With HSE, we obtain for Ce at the Ga position (Ce_{Ga}) in CuAu-ordered Ga₀.₅Al₀.₅As (an ordered alloy) a shortest Ce–As separation, defect charge 0 of 2.79 Å and a distance of the Ce atom from the lattice site, charge 0 of 0.15 Å.